Simulation summary

We ran HSE on Sr5Cu2F12 [I4/mmm] and found that its calculated band gap is 3.58 eV.
When Rh2LuGe2 [I4/mmm] is calculated with r²SCAN, the mean atomic volume is 17.0 Å³/atom.